Simulation summary

* CsH₉Mg₃Rb₂ (space group R3m, no. 160): hybrid DFT (HSE06) calculated bandgap energy 3.8 eV
* BrCaCl₂Cs (space group P4/mbm, no. 127): DFT-PBEsol calculated bandgap energy 5.1 eV